DFT results

At the HSE06 on r2SCAN+rVV10 geometries level, Pca2₁ Hf₀.₅Zr₀.₅O₂ with Sc on 12.5% and Ta on 12.5% of the cation sites (no applied stress, one quasirandom Hf₁₂Zr₁₂Sc₄Ta₄O₆₄ supercell, lowest-energy route found for polarity inversion of 32 f.u., path unconstrained) (remark: not checked against measurements; the saddle is unconfirmed) shows a ferroelectric switching barrier of 45.1 meV per formula unit.
At the DFT-LDA level, the polar Pca2₁ phase of ZrO₂ with 6.25 cat.% Ti (ε = -2% (biaxial), (111) film, Zr₃₀Ti₂O₆₄ SQS supercell, uniform P reversal, spacer and polar layers trading places) (remark: not checked against measurements) shows a ferroelectric switching barrier of 33.1 meV per formula unit, an energy offset of the reversed-polarization state from the starting state, without dopant migration of 0.0 meV per formula unit and a Ps along c (ΔP/2) of 62.0 μC cm⁻².
At the DFT (PBEsol) level, boron-doped wurtzite AlN (16.7% of cation sites) ((0001) thin film, +1% epitaxial strain, one Al₄₀B₈N₄₈ SQS supercell, lowest unconstrained path found for ferroelectric switching of 48 f.u.) (remark: not checked against measurements) shows a ferroelectric switching barrier of 77.2 meV per formula unit.
At the DFT-LDA level, Ca-doped polar orthorhombic Hf₀.₅Zr₀.₅O₂ (Pca2₁) with Ca on 3.12% of cation sites and charge-compensating vacancies on 1.56% of O sites (uniform switching through the tetragonal structure, (111) film, ε_biax = 0%, one quasirandom Zr₁₆Hf₁₅CaO₆₃ cell) (remark: not checked against measurements) shows a ferroelectric switching barrier of 44.0 meV per formula unit, an energy offset of the reversed-polarization state from the starting state, without dopant migration of 16.3 meV per formula unit and a Ps along c (ΔP/2) of 51.3 μC cm⁻².
According to DFT (PBEsol), polar orthorhombic (Pca21) Hf0.5Zr0.5O2 with Ti on 6.25% of the cation sites ((001) film at -1% biaxial strain, one quasi-random Hf15Zr15Ti2O64 cell, uniform polarization reversal with oxygen crossing the cation planes, through Pbcm) (remark: not checked against measurements) has a ferroelectric switching barrier of 133.6 meV per formula unit, an energy offset of the reversed-polarization state from the starting state, without dopant migration of 0.2 meV per formula unit and a Ps along c (ΔP/2) of 66.4 μC cm⁻².
At the DFT (r2SCAN) level, gadolinium-doped wurtzite AlN (33.3% of cation sites) ((0001) thin film, -2% epitaxial strain, one Al₃₂Gd₁₆N₄₈ SQS supercell, lowest unconstrained path found for ferroelectric switching of 48 f.u.) (remark: not checked against measurements) shows a ferroelectric switching barrier of 16.6 meV per formula unit.
According to r2SCAN+rVV10, indium-doped wurtzite GaN (8.33% of cation sites) (zero stress, single Ga₄₄In₄N₄₈ SQS, homogeneous polarization switching via the nonpolar h-BN-like phase) (remark: not checked against measurements) has a ferroelectric switching barrier of 472.6 meV per formula unit, an energy offset of the reversed-polarization state from the starting state, without dopant migration of 0.0 meV per formula unit and a Ps along c (ΔP/2) of 131.4 μC cm⁻².
According to DFT-LDA, polar orthorhombic (Pca21) HfO₂ ((001) film, biaxial strain ε = +2%, uniform switching, oxygen passing through the cation planes via the Pbcm structure) (remark: not checked against measurements) has a ferroelectric switching barrier of 158.1 meV per formula unit and a Ps along c (ΔP/2) of 68.8 μC cm⁻².
At the DFT-LDA level, wurtzite GaN with 12.5% Zn and 4.17% Mo on the cation sublattice (zero stress, single Ga₄₀Zn₆Mo₂N₄₈ SQS, homogeneous polarization switching via the nonpolar h-BN-like phase) (remark: not checked against measurements) shows a ferroelectric switching barrier of 359.2 meV per formula unit, an energy offset of the reversed-polarization state from the starting state, without dopant migration of 5.3 meV per formula unit and a Ps along c (ΔP/2) of 134.6 μC cm⁻².
According to DFT (PBEsol), polar orthorhombic (Pca21) HfO2 with B on 12.5% of the cation sites and compensating vacancies on 3.12% of the O sites (stress-free, one quasi-random Hf28B4O62 cell, lowest unconstrained path found for polarization reversal in 32 formula units) (remark: not checked against measurements; the saddle is unconfirmed) has a ferroelectric switching barrier of 48.4 meV per formula unit.
At the HSE06 on r2SCAN+rVV10 geometries level, wurtzite GaN with Zn on 6.25% of the cation sites and compensating vacancies on 2.08% of the N sites (stress-free, one quasi-random Ga45Zn3N47 cell, lowest unconstrained path found for polarization reversal in 48 formula units) (remark: not checked against measurements) shows a ferroelectric switching barrier of 99.8 meV per formula unit.
At the DFT-LDA level, Gd-doped polar orthorhombic Hf₀.₅Zr₀.₅O₂ (Pca2₁) with Gd on 6.25% of cation sites and charge-compensating vacancies on 1.56% of O sites ((001) thin film, -1% epitaxial strain, one Hf₁₅Zr₁₅Gd₂O₆₃ SQS supercell, lowest unconstrained path found for ferroelectric switching of 32 f.u.) (remark: not checked against measurements) shows a ferroelectric switching barrier of 32.7 meV per formula unit.
According to DFT-LDA, boron-doped wurtzite Al₀.₆₇Sc₀.₃₃N (8.33% of cation sites) ((0001) film, -3% biaxial strain, Al₂₈Sc₁₆B₄N₄₈ SQS cell, homogeneous polarization switching via the h-BN-like structure) (remark: not checked against measurements) has a ferroelectric switching barrier of 301.9 meV per formula unit and an energy offset of the reversed-polarization state from the starting state, without dopant migration of 13.4 meV per formula unit.
According to DFT (PBEsol), La-doped polar orthorhombic Hf₀.₅Zr₀.₅O₂ (Pca2₁) with La on 6.25% of cation sites and charge-compensating vacancies on 1.56% of O sites ((111) thin film, +1% epitaxial strain, one Hf₁₅Zr₁₅La₂O₆₃ SQS supercell, lowest unconstrained path found for ferroelectric switching of 32 f.u.) (remark: not checked against measurements; may be too low) has a ferroelectric switching barrier of 27.6 meV per formula unit.
At the DFT-LDA level, magnesium-doped wurtzite ZnO (50% of cation sites) ((0001) film, +1% biaxial strain, Zn₂₄Mg₂₄O₄₈ SQS cell, homogeneous polarization switching via the h-BN-like structure) (remark: not checked against measurements) shows a ferroelectric switching barrier of 120.8 meV per formula unit and an energy offset of the reversed-polarization state from the starting state, without dopant migration of 0.0 meV per formula unit.
At the HSE06 on r2SCAN+rVV10 geometries level, Zn-doped polar orthorhombic ZrO₂ (Pca2₁) with Zn on 3.12% of cation sites and charge-compensating vacancies on 1.56% of O sites (no applied stress, one quasirandom Zr₃₁ZnO₆₃ supercell, lowest-energy route found for polarity inversion of 32 f.u., path unconstrained) (remark: not checked against measurements) shows a ferroelectric switching barrier of 24.9 meV per formula unit.
According to DFT-LDA, Lu-doped polar orthorhombic HfO₂ (Pca2₁) with Lu on 12.5% of cation sites and charge-compensating vacancies on 3.12% of O sites (σ = 0, Hf₂₈Lu₄O₆₂ SQS (one configuration), homogeneous P reversal through Pbcm, O anions traversing the metal planes) (remark: not checked against measurements) has a ferroelectric switching barrier of 201.7 meV per formula unit, an energy offset of the reversed-polarization state from the starting state, without dopant migration of 13.4 meV per formula unit and a Ps along c (ΔP/2) of 70.7 μC cm⁻².
At the r2SCAN+rVV10 level, wurtzite GaN with 4.17% Ca and 4.17% Hf on the cation sublattice (zero stress, single Ga₄₄Ca₂Hf₂N₄₈ SQS, homogeneous polarization switching via the nonpolar h-BN-like phase) (remark: not checked against measurements) shows a ferroelectric switching barrier of 411.9 meV per formula unit, an energy offset of the reversed-polarization state from the starting state, without dopant migration of 3.7 meV per formula unit and a Ps along c (ΔP/2) of 129.4 μC cm⁻².
According to r2SCAN+rVV10, wurtzite GaN with In on 33.3% of the cation sites ((0001) film at +2% biaxial strain, one quasi-random Ga32In16N48 cell, uniform polarization reversal through the layered hexagonal structure) (remark: not checked against measurements) has a ferroelectric switching barrier of 424.5 meV per formula unit, an energy offset of the reversed-polarization state from the starting state, without dopant migration of 0.2 meV per formula unit and a Ps along c (ΔP/2) of 116.2 μC cm⁻².
According to DFT (r2SCAN), lanthanum-doped wurtzite Al₀.₇₅Sc₀.₂₅N (12.5% of cation sites) (zero stress, single Al₃₀Sc₁₂La₆N₄₈ SQS, homogeneous polarization switching via the nonpolar h-BN-like phase) (remark: not checked against measurements) has a ferroelectric switching barrier of 176.2 meV per formula unit, an energy offset of the reversed-polarization state from the starting state, without dopant migration of 16.5 meV per formula unit and a Ps along c (ΔP/2) of 107.0 μC cm⁻².
At the HSE06 on r2SCAN+rVV10 geometries level, magnesium-doped wurtzite ZnO (33.3% of cation sites) ((0001) thin film, -1% epitaxial strain, one Zn₃₂Mg₁₆O₄₈ SQS supercell, lowest unconstrained path found for ferroelectric switching of 48 f.u.) (remark: not checked against measurements) shows a ferroelectric switching barrier of 54.8 meV per formula unit.
At the DFT-LDA level, wurtzite GaN with Sc on 25% of the cation sites ((0001) film at -3% biaxial strain, one quasi-random Ga36Sc12N48 cell, uniform polarization reversal through the layered hexagonal structure) (remark: not checked against measurements) shows a ferroelectric switching barrier of 560.3 meV per formula unit and an energy offset of the reversed-polarization state from the starting state, without dopant migration of 1.1 meV per formula unit.
At the r2SCAN+rVV10 level, the polar Pca2₁ phase of HfO₂ with 3.12 cat.% V and N on 1.56% of anion sites (mechanically free, single SQS configuration Hf₃₁VO₆₃N, uniform polarization flip, spacer layers turn polar and polar layers turn into spacers) (remark: not checked against measurements) shows a ferroelectric switching barrier of 78.3 meV per formula unit, an energy offset of the reversed-polarization state from the starting state, without dopant migration of 10.6 meV per formula unit and a Ps along c (ΔP/2) of 51.4 μC cm⁻².
According to DFT (PBEsol), polar orthorhombic (Pca21) ZrO2 with Ga on 3.12% of the cation sites and Ta on 3.12% of the cation sites (stress-free, one quasi-random Zr30GaTaO64 cell, uniform polarization reversal with the polar and spacer layers swapping roles) (remark: not checked against measurements; another path to the same state is lower) has a ferroelectric switching barrier of 85.5 meV per formula unit.
At the DFT-LDA level, polar orthorhombic (Pca21) HfO2 with Mg on 3.12% of the cation sites and compensating vacancies on 1.56% of the O sites ((111) film at -1% biaxial strain, one quasi-random Hf31MgO63 cell, uniform polarization reversal with oxygen crossing the cation planes, through Pbcm) (remark: not checked against measurements) shows a ferroelectric switching barrier of 152.3 meV per formula unit, an energy offset of the reversed-polarization state from the starting state, without dopant migration of 0.3 meV per formula unit and a Ps along c (ΔP/2) of 65.5 μC cm⁻².
At the r2SCAN+rVV10 level, yttrium-doped wurtzite AlN (16.7% of cation sites) with dopants filling consecutive basal planes in turn (lowest unconstrained ferroelectric switching pathway identified for 48 f.u., Al₄₀Y₈N₄₈ supercell, zero external stress) (remark: not checked against measurements) shows a ferroelectric switching barrier of 53.3 meV per formula unit.
At the HSE06 on r2SCAN+rVV10 geometries level, yttrium-doped wurtzite Al₀.₈₃Sc₀.₁₇N (4.17% of cation sites) (zero stress, single Al₃₈Sc₈Y₂N₄₈ SQS, homogeneous polarization switching via the nonpolar h-BN-like phase) (remark: not checked against measurements) shows a ferroelectric switching barrier of 156.4 meV per formula unit.
According to r2SCAN+rVV10, wurtzite Al₀.₆₇Sc₀.₃₃N with 2.08% Mg and 2.08% Hf on the cation sublattice (no applied stress, one quasirandom Al₃₀Sc₁₆HfMgN₄₈ supercell, lowest-energy route found for polarity inversion of 48 f.u., path unconstrained) (remark: not checked against measurements) has a ferroelectric switching barrier of 61.9 meV per formula unit.
At the DFT (r2SCAN) level, wurtzite GaN with Lu on 8.33% of the cation sites ((0001) film at -2% biaxial strain, one quasi-random Ga44Lu4N48 cell, lowest unconstrained path found for polarization reversal in 48 formula units) (remark: not checked against measurements) shows a ferroelectric switching barrier of 109.2 meV per formula unit.
At the HSE06 on r2SCAN+rVV10 geometries level, wurtzite AlN with 8.33% Ca and 8.33% Hf on the cation sublattice (no applied stress, one quasirandom Al₄₀Ca₄Hf₄N₄₈ supercell, lowest-energy route found for polarity inversion of 48 f.u., path unconstrained) (remark: not checked against measurements) shows a ferroelectric switching barrier of 68.9 meV per formula unit.
At the DFT-LDA level, polar orthorhombic (Pca21) Hf0.5Zr0.5O2 with In on 12.5% of the cation sites and compensating vacancies on 3.12% of the O sites (stress-free, one quasi-random Hf14Zr14In4O62 cell, uniform polarization reversal through the tetragonal structure) (remark: not checked against measurements; the tetragonal structure is distorted) shows a ferroelectric switching barrier of 25.6 meV per formula unit, an energy offset of the reversed-polarization state from the starting state, without dopant migration of 10.1 meV per formula unit and a Ps along c (ΔP/2) of 41.5 μC cm⁻².
According to DFT-LDA, polar orthorhombic (Pca21) Hf0.5Zr0.5O2 with Al on 3.12% of the cation sites and Ta on 3.12% of the cation sites (stress-free, one quasi-random Hf15Zr15AlTaO64 cell, uniform polarization reversal with the polar and spacer layers swapping roles) (remark: not checked against measurements; another path to the same state is lower) has a ferroelectric switching barrier of 117.2 meV per formula unit.